{"compound": "the gas-phase dissociation Mo(CO)5(N2) → Mo(CO)5 + N2", "method": "B2GP-PLYP-D3(BJ)//ωB97X-D3(BJ)", "remark": "not checked against measurements", "bond dissociation energy at 0 K [eV]": 0.94}
{"compound": "free-standing (001) slab of polar orthorhombic (Pca21) Hf0.5Zr0.5O2 with 6 cation layers", "system": "polar axis c, Hf and Zr in alternate planes, 1×2 cell, with 2 × (OH⁻ added on the positive face and H⁺ added on the negative face), doped with 2 N for O and 1 O vacancy per 53 Å² cell, dopants in the middle layers", "method": "r2SCAN on r2SCAN+rVV10 geometries", "remark": "not checked against measurements; includes the doped film's leaving its phase; sensitive to the arrangement of H; its sign can depend on which middle layer the dopants took", "dopant-induced shift in the vacuum-level step ΔE_vac (P+ surface minus P− surface) [eV]": -1.82}
{"compound": "adsorbed-state dissociation Al(N(CH3)2)(C2H5)* → Al(C2H5)* + N(CH3)2* on Al3Sc(111) terminated by both Al and Sc", "method": "RPBE//rev-vdW-DF2", "remark": "this method puts whole depositions too far uphill", "reaction energy with each species adsorbed separately [eV]": 0.30}
{"compound": "Ru(0001), with a quarter layer of O in hcp hollows (2×2)", "system": "intact adsorbed RuCpEt(CO)2, coverage 0.99 per nm²", "method": "r2SCAN on r2SCAN+rVV10 geometries", "remark": "at best metastable, as a reacted form is lower", "work function (WF) of the surface with the adsorbed species [eV]": 4.06}
{"compound": "regular Si-Si bond with added F near the interface of Si4O5N2 on Si(001)", "system": "distance from interface 1 into the Si: 1.0 Å", "method": "HSE06", "remark": "one site in one model; not checked against measurements", "E_bind (isolated F atom reference, EF = E_VBM(Si), > 0 if bound) [eV]": 4.91, "binding energy relative to an isolated F atom with the Fermi level at Si midgap (positive = bound) [eV]": 4.34}
{"compound": "pair of neutral H and In atoms in vacuum", "system": "pair energy minus the sum of the isolated-atom energies, lowest state found", "method": "scalar-relativistic r2SCAN", "remark": "not checked against measurements", "interaction energy at a separation of 0.25 Å [eV]": 647.3, "interaction energy at a separation of 0.3 Å [eV]": 440.1, "interaction energy at a separation of 0.35 Å [eV]": 305.4, "interaction energy at a separation of 0.4 Å [eV]": 215.6, "interaction energy at a separation of 0.45 Å [eV]": 155.0, "interaction energy at a separation of 0.5 Å [eV]": 113.6}
{"compound": "near-interfacial oxygen vacancy in the Al2O3/Al0.25Ga0.75N(0001) system", "system": "3.9 Å into amorphous Al2O3 from interface 2 (N face, (000-1), of Al0.25Ga0.75N), site bonded to 4 Al, EF at the Al0.25Ga0.75N VBM, relative to O2 molecules", "method": "r²SCAN", "remark": "one site in one model; a lower structure may be missing; not checked against measurements", "formation energy, charge state +2 [eV]": 0.37}
{"compound": "vanadium disilicide", "space_group": "P6222, No. 180", "system": "isolated [0001] nanowire with a diameter of 0.48 nm, made, 9-atom V3Si6 repeat unit, axial transport at 300 K", "method": "r²SCAN", "remark": "not checked against measurements; partly reconstructed from the ideal cut; magnetic here, unlike the bulk, perhaps spuriously; functionals differ widely on its moments; a lower magnetic state may have been missed", "ballistic conductance at -0.2 eV relative to the Fermi level [G₀]": 1.40, "ballistic conductance at -0.1 eV relative to the Fermi level [G₀]": 1.08, "ballistic conductance at +0.1 eV relative to the Fermi level [G₀]": 1.40, "ballistic conductance at +0.2 eV relative to the Fermi level [G₀]": 1.12}